Calculated properties

MACE-MPA-0 (machine-learned potential) gives BaNa2S2 (space group P-3m1) a V/N of 28 Å³/atom.